Calculated properties

Within PBEsol, In2SnPb in I-42d (remark: doubtful: the cell and its end members may not have kept one structure) is found to have an energy of mixing from InSn and InPb in the I-4m2 structure of -2.473 meV/atom.
In4Sn3Pb in I-42m was studied in rev-vdW-DF2 (remark: doubtful: it includes the strain energy of another functional's geometry), where its energy of mixing from InSn and InPb in the I-4m2 structure equals -2.043 meV/atom.